| Crystal | Space group | System | Functional | Remark | Result |
|---|---|---|---|---|---|
| gamma-Cu$_{3}$S$_{3}$Sb | - | positive charge carriers (holes) | r2SCAN + SOC | The undoped crystal's own electrons and holes change the coefficient by 10 μV/K or more up to 10¹⁸ per cm³ at 900 K, and the second set's often at heavier doping and lower temperature too. Those values hang on the gap, and on giving electrons and holes the same relaxation time. r2SCAN usually makes a gap too narrow. HSE06 gives these bands a gap of 1.93 eV | Seebeck coefficient at 900 K (doping 1e+18 per cm³) 505 μV/K; Seebeck coefficient at 900 K (doping 1e+19 per cm³) 542 μV/K; Seebeck coefficient at 900 K (doping 1e+20 per cm³) 349 μV/K; Seebeck coefficient at 900 K (doping 1e+21 per cm³) 164 μV/K |
| triclinic Ag$_{9}$GaS$_{6}$ | P1, triclinic | - | HSE06 + SOC | - | undoped Seebeck coefficient (best conducting, 600 K) -611 μV/K; undoped Seebeck coefficient (best conducting, 900 K) -432 μV/K; undoped Seebeck coefficient (second, 600 K) -581 μV/K; undoped Seebeck coefficient (second, 900 K) -406 μV/K; undoped Seebeck coefficient (third, 600 K) -585 μV/K; undoped Seebeck coefficient (third, 900 K) -405 μV/K |
| monoclinic barium hexaselenodiphosphate(IV) (Ba$_{2}$P$_{2}$Se$_{6}$) | P2$_{1}$/c, monoclinic | at T = 600 K | r2SCAN+rVV10 | - | frequency below which heat is carried (50%) 23 cm-1; frequency below which heat is carried (90%) 66 cm-1 |
| VP2O7 | Fdd2 | - | r2SCAN+U | - | highest phonon frequency 1362 cm-1; highest longitudinal phonon frequency at gamma 1360 cm-1; mean phonon frequency 533 cm-1; Debye temperature of the mean phonon frequency 1023 K; widest phonon gap 101 cm-1; zero point energy 99.1 meV/atom |
| monoclinic BCaHO$_{3}$ | P2$_{1}$/c, monoclinic | positive charge carriers (holes) | HSE06 + SOC | - | Seebeck coefficient at 900 K (doping 1e+18 per cm³) 826 μV/K; Seebeck coefficient at 900 K (doping 1e+19 per cm³) 628 μV/K; Seebeck coefficient at 900 K (doping 1e+20 per cm³) 429 μV/K; Seebeck coefficient at 900 K (doping 1e+21 per cm³) 229 μV/K |
| monoclinic SnTe$_{4}$Y$_{2}$ | C2/m, monoclinic | positive charge carriers (holes) | r2SCAN + SOC | The undoped crystal's own electrons and holes change the coefficient by 10 μV/K or more up to 10¹⁸ per cm³ at 600 K and up to 10¹⁹ at 900 K, and the second set's often at heavier doping and lower temperature too. Those values, of which some even have their sign reversed, hang on the gap, and on giving electrons and holes the same relaxation time. r2SCAN usually makes a gap too narrow. HSE06 gives these bands a gap of 0.77 eV | highest power factor over relaxation time (300 K) 4.0 ×10¹⁰ W/(m K² s); highest power factor over relaxation time (600 K) 14 ×10¹⁰ W/(m K² s); highest power factor over relaxation time (900 K) 25 ×10¹⁰ W/(m K² s) |
| LiBa2ReN4 | P21/m | holes | r2SCAN + SOC | - | Seebeck coefficient at 600 K (doping 1e+18 per cm³) 778 μV/K; Seebeck coefficient at 600 K (doping 1e+19 per cm³) 579 μV/K; Seebeck coefficient at 600 K (doping 1e+20 per cm³) 381 μV/K; Seebeck coefficient at 600 K (doping 1e+21 per cm³) 182 μV/K |
| tetragonal tantalum(IV) oxide (TaO$_{2}$) | I4$_{1}$/a, tetragonal | positive charge carriers (holes) | HSE06 + SOC | The holes are so heavy that they may hop rather than move in bands, which the calculation assumes | Seebeck coefficient at 900 K (doping 1e+18 per cm³) 502 μV/K; Seebeck coefficient at 900 K (doping 1e+19 per cm³) 638 μV/K; Seebeck coefficient at 900 K (doping 1e+20 per cm³) 444 μV/K; Seebeck coefficient at 900 K (doping 1e+21 per cm³) 253 μV/K |